Computed values

Crystal & Symmetry & Case & Functional & Result \\
\hline
CrSn7Ge2O20 & C2/m, no. 12 & - & PBE+U & highest spin magnetic moment among all atomic sites 2.170 Bohr magnetons \\
SrPbRu2O6 & I-42m, no. 121 & - & DFT-PBE & mean density of states in a window of roughly ±0.2 eV centred on E_F 0.503 states/eV per atom; spin polarization ratio near the Fermi energy -26.80 %; highest spin magnetic moment among all atomic sites 1.134 Bohr magnetons \\
Ru2Pt & P6_3/mmc, no. 194 & on the lattice of Ru2Ni & DFT-r2SCAN & mean density of states in a window of roughly ±0.2 eV centred on E_F 0.939 states/eV per atom \\
PtCoSe2 & R-3m & - & DFT-PBEsol & volume 17.3 Å^3/atom \\
Ge2Bi2Se5 & P-3m1, no. 164 & - & r2SCAN+rVV10 & calculated energy band gap 0.60 eV \\
Pb2CoZnS4 & P4/mmm, no. 123 & at 3 GPa & DFT-r2SCAN & calculated energy band gap 0.00 eV \\
ordered In0.5Al1.5O3 & Cm, no. 8 & -0.75% biaxial strain in the (100) plane & WC & directionally averaged hole effective mass (harmonic mean) 2.946 mₑ \\
FeCr3S8 & R-3, no. 148 & - & DFT-PBEsol & mean density of states in a window of roughly ±0.4 eV centred on E_F 0.372 states/eV per atom; spin polarization ratio near the Fermi energy -85.45 %; highest spin magnetic moment among all atomic sites 2.176 Bohr magnetons \\